With RPBE//rev-vdW-DF2, we obtain for CH3CHOH adsorbed on Rh(111) precovered with 1.9 (Cp) per nm² (1.57 nm² cell) (remark: the same calculation in rev-vdW-DF2 missed its lab check on clean surfaces) an E_form (ref. CH4(g), H2O(g), H2(g)) of 2.71 eV. Calculations on an O atom (bonded to 2 In and 2 Zn at 1.90 to 2.19 Å) in a-In–Ga–Zn–O with cation ratio In:Ga:Zn = 2:1:2 (defect-free, quenched sample 7) with HSE06 on r2SCAN geometries (remark: such values missed their lab check; a learned potential made the glass) yield a ¹⁷O quadrupolar coupling constant C_Q of 4.49 MHz. Calculations on BP (F-43m) with Te on 3.12% of the P sites (1.3×10²¹ cm⁻³) (periodic array of neutral dopants, at the undoped r2SCAN lattice, no spin-orbit coupling) with TASK on r2SCAN geometries (remark: not checked against measurements) yield a Fermi level position above the CBM of 0.316 eV. Calculations on bond scission SiH2I2* → SiHI2* + H* on Ru/Si-terminated CsCl-structure RuSi(110) bearing 2.1 coadsorbed trimethylenemethane per nm² (0.97 nm² cell, tmm: trimethylenemethane) with r2SCAN+rVV10//rev-vdW-DF2 (remark: the same calculation in rev-vdW-DF2 missed its lab check on clean surfaces' barriers; the surface itself rearranges; the layer rearranges into a higher form than its reference, and a lower one may exist; it may split as it lands; the barrier may be too low, as DFT didn't follow the whole path) yield a forward activation barrier from the adsorbed reactant of 0.13 eV. Calculations on a Mg–N defect pair (Mg_Al–N_O) in alpha-aluminium oxide (charge +1, spin 1/2, about C1 symmetry, nucleus: O with 4 Al at 1.83 to 2.00 Å, 2.44 Å from the atom with the most spin) with r2SCAN on HSE06 geometries (remark: in a test radical the isotropic part was over 25% off the all-electron value) yield a ¹⁷O hyperfine coupling (A_xx + A_yy + A_zz)/3 of -8.76 MHz and an electron–nuclear dipolar coupling constant T for ¹⁷O (A∥ = A_iso + 2T) of -8.81 MHz. With rev-vdW-DF2, we obtain for the band of the C-C stretch of CH2 bonded to C and Si (mixed with the C-C stretch of CH3 bonded to C; rock of CH3 bonded to C; the lower in wavenumber of 2 such; one mode per cell) at the reacting site after the step Si-H* + Si(nPr)Cl3 → Si-Si(nPr)Cl2* + HCl on H-saturated Si(100)-2×1 (two H per dimer, one on each Si) (1.2 nm² cell) (remark: the product may have lower forms) a harmonic vibrational frequency of 884 1/cm. Calculations on the first transition state in the aqueous cleavage of the Si-C bond of Si(OSiH3)(OH)2-CH3 (a cluster model of a low-k organosilicate) by water (helped by ethylenediamine) (3 further explicit waters, etchant at 1 mol/L, associative path; at this point: Si-O forms and H transfer) with ωB97M-V/SMD//B3LYP-D4 yield a WBI of the Si–C bond to the leaving group of 0.78, a central Si atomic charge (IAO) of 1.77 e, a charge of the departing C atom in the intrinsic atomic orbital basis of -0.92 e and a Wiberg bond index (WBI) for the incipient Si–O bond of 0.34. Calculations on a Zn atom (bonded to 4 O; 2.76 Å from the defect) at interstitial H (charge -1; as a hydroxyl; nearest metals Ga at 2.3 Å, Zn at 2.4 Å, Ga at 2.6 Å, Ga at 2.7 Å and Zn at 2.8 Å) in amorphous Ga-Zn-O with Ga:Zn = 1:2 with LAK on r2SCAN geometries (remark: such values missed their lab check; a learned potential made the glass; it may ionize in a larger cell; metals trap two of the electrons, and in HSE06 such forms are almost never as stable as charge +1) yield a ⁶⁷Zn NMR quadrupolar coupling parameter C_Q of -7.1 MHz. With r2SCAN+rVV10, we obtain for the reaction Sr-O + HCl → Sr-Cl + H-O of one molecule with one Sr-O bond in SrTiO3 with an amorphous structure (at one 2.5 Å bond picked as typical, with the attacked Sr bonded to 8 O, and the leaving O to 1 Ti and 3 Sr at angles of 94°, 106° and 114° to the bond, in the product) (remark: a learned potential made the glass; other bonds change too; the molecule falls apart with no barrier; the attacked bond doesn't fully break) a distance of the departing oxygen atom from the attacked strontium atom of 2.85 Å, a separation between the Sr under attack and the incoming molecule's Cl of 3.00 Å, a separation of the migrating hydrogen from the molecule-derived chlorine of 2.14 Å and a r(leaving O···transferred H) of 0.98 Å. With ωB97M-V/SMD//B3LYP-D4, we obtain for the first transition state in the aqueous cleavage of the Ti-N bond of Ti(OH)3-NHTi(OH)3 (a cluster model of the oxidised surface of a nitride of Ti) by HF2⁻ with NH4⁺ (3 further explicit waters, etchant at 1 mol/L, its parts already together, a path on which the metal first binds the new group; at this point: Ti-F forms) a WBI of the Ti–N bond to the leaving group of 0.50, a central Ti atomic charge (IAO) of 1.39 e, a charge of the departing N atom in the intrinsic atomic orbital basis of -0.93 e and a Wiberg bond index (WBI) for the incipient Ti–F bond of 0.09. With PBEsol on HSE06 geometries, we obtain for a N–Zr defect pair (N_O–Zr_Si) in alpha-quartz silicon dioxide (P3_221) (charge +2, spin 1/2, about C1 symmetry, nucleus: Si with 4 O at 1.58 to 1.74 Å, 2.74 Å from the atom with the most spin) (remark: the isotropic part lacks core polarization) a ²⁹Si isotropic hyperfine coupling constant of 5.97 MHz and an axial component b of the ²⁹Si hyperfine tensor (A∥ = a + 2b) of -1.10 MHz. Calculations on Sn in place of one Ti atom 3.8 Å below the Si/Ti-terminated Ti5Si3(0001) surface with RPBE on rescaled rev-vdW-DF2 geometries (remark: the same calculation in rev-vdW-DF2 missed its lab check on pure metals) yield an energy change on replacing one titanium atom with tin (source: solid α-tin, sink: solid titanium) of 2.80 eV. Calculations on AlH(CH3)2* → Al(CH3)2* + H* on F-precovered, Al-terminated Al3Ti(110) (15.0 F/nm²) (1.4 nm² cell) with harmonic transition-state theory on RPBE//rev-vdW-DF2 (remark: the layer has a lower arrangement that the search missed; the saddle has no imaginary mode on a rigid slab; the surface itself rearranges; may include a further rebuilding of the surface; any barrier to entering the layer is left out) yield a log₁₀ of the reaction probability per gas-surface collision at 300 °C, without blocking by the layer of -6.7. With CCSD(T)//ωB97X-D3(BJ), we obtain for the dissociative attachment process e + CHF2CF2CHF2 → H⁻ + CHF2CF2CF2 in the gas phase (parent molecule: 1,1,2,2,3,3-hexafluoropropane) (remark: not checked against measurements) a minimum energy thermochemically required for the reaction at 0 K of 3.67 eV. Calculations on He trapped at a vacancy of Ni in NiAl (Pm-3m) with PBEsol on rescaled r2SCAN geometries (remark: not checked against measurements) yield a log10 of the vacancy concentration per host atom required to trap 50% of the He at 100 °C of -39.1, a log10 of the vacancy concentration per host atom required to trap 50% of the He at 400 °C of -21.3 and a log10 of the vacancy concentration per host atom required to trap 50% of the He at 800 °C of -13.1. Calculations on an In atom (bonded to 4 O; 3.26 Å from the defect) at an O vacancy with one H 2.6 Å away (charge -1; as H on metal; the missing O was bonded to 2 In and 1 Ga; the metals nearest to the vacant site are Ga at 1.6 Å, In at 1.9 Å, In at 2.0 Å, Ga at 3.6 Å and In at 3.7 Å) in amorphous In-Ga-O with In:Ga = 1:1 with HSE06 on r2SCAN geometries (remark: such values missed their lab check, which had only other elements; a learned potential made the glass; metals trap two of the electrons, and in HSE06 such forms are almost never as stable as charge +1) yield a ¹¹⁵In nuclear quadrupole coupling constant (C_Q) of -361 MHz. With DFT-PBEsol, we obtain for Si diffusion along the Σ7 (21-30)[0001] symmetric tilt grain boundary in hcp Ru (remark: the same calculation in r2SCAN missed its lab check) an activation energy Q for diffusion parallel to [0001], incl. any defect formation of 2.07 eV and an activation energy Q for diffusion parallel to [4-510], incl. any defect formation of 4.22 eV. With r2SCAN with HSE06 band edges, we obtain for Be replacing La in rhombohedral perovskite lanthanum aluminum oxide (remark: this method missed its lab check) a highest stable defect charge state of 1 e and a q_min (lowest stable charge state) of -1 e. With r2SCAN on HSE06 geometries, we obtain for Hf replacing Ga in zincblende gallium(III) arsenide (charge 0, spin 1/2, about D2 symmetry, nucleus: Ga with 4 As at 2.44 to 2.46 Å, 4.07 Å from the atom with the most spin, mean of 4 alike) (remark: another electronic state than HSE06's; the isotropic part lacks core polarization; in a test radical the isotropic part was over 25% off the all-electron value) a ⁶⁹Ga isotropic hyperfine coupling of 235 MHz and a b(⁶⁹Ga) (axial hf term, A∥ = a + 2b) of 4.36 MHz. Calculations on a Ba–Nb defect pair (Ba_Hf–Nb_Hf) in monoclinic hafnium dioxide (P2_1/c) (charge 0, spin 1/2, about C1 symmetry, nucleus: Nb with 7 O at 1.82 to 2.28 Å, part of the defect, 4.68 Å from the atom with the most spin) with DD-PBE0 on HSE06 geometries (remark: this charge is never the stable one) yield a Voronoi atomic spin population ρ of 0.000 electrons. Calculations on Be replacing Si in 4H-silicon carbide (4H polytype, charge 0, spin 1, on the hexagonal site of Si, about Cs symmetry, nucleus: Si with 4 C at 1.87 to 1.89 Å, 1.87 Å from the atom with the most spin, mean of 2 alike) with DFT-HSE06 (remark: the isotropic part lacks core polarization) yield a ²⁹Si isotropic hyperfine coupling constant of 11.6 MHz and an axial component b of the ²⁹Si hyperfine tensor (A∥ = a + 2b) of 0.23 MHz. Calculations on single Ca atom on freestanding InSe monolayer with one Se vacancy in the top Se layer (where it lands from above, in a periodic sheet of 63 atoms) with r2SCAN+rVV10 yield an absolute HOMO level on the vacuum scale, atom side of -4.50 eV and a LUMO energy referenced to vacuum at the atom-bearing face of -3.39 eV. With PBEsol on HSE06 geometries, we obtain for Sn on Mg's site in MgO (Fm-3m) (charge +1, spin 1/2, about Oh symmetry, nucleus: Mg with 6 O at 2.06 to 2.11 Å, 4.25 Å from the atom with the most spin, mean of 6 alike) (remark: this charge is never the stable one; the isotropic part lacks core polarization) a ²⁵Mg isotropic hyperfine coupling constant of -6.73 MHz and an anisotropic ²⁵Mg hyperfine coupling constant b (A∥ = a + 2b) of -0.32 MHz. With r2SCAN+rVV10//rev-vdW-DF2, we obtain for the reaction HfCp2* → Hf(cyclo[CCHCHCHCH])(Cp)* + H* on Si-terminated HfSi(210) (axes b < c < a) (remark: this method puts whole depositions too far uphill) a Δ_rE for separately adsorbed species of -0.60 eV. Calculations on randomly located aluminum vacancy defects (V_Al) in Ni5Al3 (Cmmm) (6.2 per 100 lattice sites, or 17% of the Al sites, begun with parallel moments) with DFT-PBEsol yield a density ρ of 6.91 g/cm^3 and a (V − V_perfect)/V_perfect at equal number of lattice sites (uncertainty ≥ 0.5 pp) of -3.8 %. Calculations on the second intermediate in the aqueous oxidation of the Si-Ge bond of SiH(OH)2-GeH3 (a cluster model of SiGe) by H2O2 with HCl (3 further explicit waters, etchant at 1 mol/L, its parts already together, multistep oxidation; at this point: adduct) with ωB97M-V/SMD//B3LYP-D4 yield a WBI of the Si–Ge bond to the leaving group of 0.90, a central Si atomic charge (IAO) of 1.24 e and a charge of the departing Ge atom in the intrinsic atomic orbital basis of 0.16 e. Calculations on an isolated Co adatom on a pseudomorphic Ru monolayer on Pt(111) with transition-state theory on PBEsol (remark: not checked against measurements; the added element's arrangement is assumed) yield a jump rate per path along the easiest diffusion direction at 25 °C of 140000 s⁻¹, a jump rate per path along the easiest diffusion direction at 100 °C of 4.4e+06 s⁻¹, a jump rate per path along the easiest diffusion direction at 250 °C of 2.3e+08 s⁻¹ and a jump rate per path along the easiest diffusion direction at 400 °C of 2e+09 s⁻¹. Calculations on Mo replacing Ta in orthorhombic SBT (Cmc2_1) (with the pure elements as reservoirs) with DFT-HSE06 (remark: a hybrid suits this metal reservoir poorly; not checked against measurements) yield an E_form (E_F at midgap) of 3.26 eV, a stable charge state q at midgap E_F of 1 e, a charge-state +1 formation energy (E_F at the VB maximum) of 1.38 eV, a charge-state 0 formation energy (E_F at the VB maximum) of 3.83 eV and a charge-state -1 formation energy (E_F at the VB maximum) of 7.24 eV. With rev-vdW-DF2//r2SCAN+rVV10, we obtain for the reaction Hf(tfac)3* + F* → Hf vacancy + HfF(tfac)3(g) (tfac = trifluoroacetylacetonate) at a top Hf atom (originally bonded to 6 F; already out on the surface, 6.3 Å from its lattice site) on F-covered monoclinic HfO2(-111), 18.3 F atoms/nm² (in a rebuilt form of the surface, 1.31 nm² cell) (remark: not checked against measurements; a state may be metastable; crowded by its periodic images; the surface has many rebuilt forms, and lower ones may exist; the surface is metastable, as it has a lower form) an energy cost of releasing the etch product from the surface into the gas phase of 2.45 eV. Calculations on Hf0.5Zr0.5O2, o-phase, Pbca, antipolar (clamped to the polar phase's (101) plane at 0% biaxial strain, in its own lowest orientation, one quasi-random Hf16Zr16O64 cell) with HSE06 on r2SCAN+rVV10 geometries (remark: not checked against measurements) yield a relative energy with respect to the ferroelectric Pca2_1 film of -10.4 meV per formula unit. With r2SCAN on HSE06 geometries, we obtain for Ta replacing Al in wurtzite aluminum nitride (P6_3mc) (charge -1, spin 3/2, about Cs symmetry, nucleus: N with 3 Al at 1.82 to 1.86 Å and 1 Ta at 2.08 Å, 2.08 Å from the atom with the most spin, mean of 2 alike) (remark: sensitive to the k-mesh; in a test radical the isotropic part was over 25% off the all-electron value) an isotropic ¹⁴N hfcc of 4.67 MHz and a nitrogen-14 anisotropic hyperfine parameter (A∥ − a)/2 of -0.97 MHz. Calculations on the reaction Ga(CH3)3(g) → Ga(CH3)2* + CH3* (dissociative adsorption; Ga(CH3)2 goes to the Ge atom and CH3 to the Sn atom) at neighbouring atoms of two dimers in one row (bare Ge and bare Sn) on otherwise H-covered Ge(001)-2×1 (2.56 nm² cell) with HSE06-D3(BJ)//r2SCAN+rVV10 with a ωB97M-V cluster correction (remark: not checked against measurements) yield an adsorption energy prior to reaction, negative for binding of -0.73 eV and a product energy referenced to the separated reactants of -2.09 eV.